{"compound": "(10-11)-oriented RbYS2 surface", "space_group": "R-3m", "system": "terminated by a half-occupied layer of Rb, with S beneath, from the bulk band edges", "method": "HSE06", "ionization potential [eV]": 4.88}